Ge₄ScV (F222); PBE; largest V–ligand distance in the first coordination shell 2.936 angstrom
CuN₂RbTi (P4̄m2); PBE; average electron effective mass 0.43 m_0
delta′-NTi₂, biaxial ε_∥ = -2%, (001) plane; PET-OMAD-S (machine-learned potential); total energy per atom referenced to zero strain 14.05 meV per atom; average in-plane stress (tensile positive) -9.699 GPa
CaCdBr4 (P2/m), -1.5% uniaxial strain along [001]; PET-OMAD-S+D3(BJ) (machine-learned potential); total energy per atom referenced to zero strain 0.653 meV per atom; applied uniaxial stress (σ > 0 for tension) -0.500 GPa
As₃Ga₂In₂Sb (Pm); mBJ; theoretical direct gap E_g,dir 0.328 eV
W3TeO12 (Pmmm); PBE; volume 14 Å³ per atom
O₆Pb₂SnTi (P4mm), biaxial ε_∥ = -4.5%, (001) plane; PBEsol; total energy per atom referenced to zero strain 19.81 meV per atom; average in-plane stress (tensile positive) -3.369 GPa
Li₆MoO₆ (R3̄); PET-MAD-S 1.6 (machine-learned potential) (remark: without LO-TO splitting); highest Γ-point phonon frequency 780 cm^-1
AuCoCuFe (Pmm2), biaxial ε_∥ = +0.8%, (001) plane; EAM (force field); volume 13 Å³ per atom
CrI2 (P21), +3% biaxial strain in the (010) plane; r2SCAN+D3(BJ); largest I–ligand distance in the first coordination shell 2.773 angstrom; ε_⊥ (normal to the (010) plane) -1.852 %
Mg2CoRhNi4C2 (I4/mmm); PET-OMat-S (machine-learned potential); formation energy from the elements -0.2 eV/atom
CdHgSTe (R3m), biaxial ε_∥ = -3%, (0001) plane; PBE; ε_⊥ (normal to the (0001) plane) 2.345 %
Co2NiSi6 (P-3m1); PBEsol; density of states within about 0.2 eV of the Fermi energy 0.227 states/eV per atom
P (Cmce), biaxial ε_∥ = +1.6%, (010) plane; PBE+D4; wavenumber of the lowest-lying optical phonon at the Brillouin zone centre (negative if imaginary) 101.4 cm^-1
GeO₄Sn₂Zn (Cm); rev-vdW-DF2; minimum first-shell coordination distance d_min of Sn 2.108 angstrom; largest Sn–ligand distance in the first coordination shell 2.376 angstrom
HfZrS2Se2 (P-3m1), -1% biaxial strain in the (0001) plane; PBE+D3(BJ); volume 23 Å³ per atom
zinc-blende GaN (F4̄3m); PBEsol; mean high-frequency relative permittivity 6.010; vs experiment: electronic permittivity 5.35 (zinc blende, single crystal, 300 K)
Ag₃Au (Cmmm), -1.5% [001] uniaxial strain; PET-OMat-S (machine-learned potential); volume 18 Å³ per atom
Bi₂Ge₂S₂Te₃ (Cm); r²SCAN; harmonic average of the effective mass of holes over crystal directions 0.479 m_0
Al₄AsP₃ (Amm2); r²SCAN; average electron effective mass 0.31 m_0
TiMo3S6Se2, sheet, +2% biaxial strain in its plane; PBE (remark: doubtful); E_vac − E_VBM 5.9 eV
AlAs₄GaIn₂ (Cm); PBE+D3(BJ); theoretical direct gap E_g,dir 0.290 eV
RbSnBr3 (Pm-3m); PBE; lattice parameter along the a axis 5.879 angstrom; D_calc 3.627 g/cm³; avg. NN distance r_NN 3.183 angstrom; minimum first-shell coordination distance d_min of Rb 4.157 angstrom; largest Rb–ligand distance in the first coordination shell 4.157 angstrom
Ge₇Ni₆Pd₂Si (Pm), biaxial ε_∥ = +0.5%, (001) plane; PBEsol; density of states within about 0.4 eV of the Fermi energy 0.300 states/eV per atom; total energy per atom referenced to zero strain 0.443 meV per atom; average in-plane stress (tensile positive) 1.183 GPa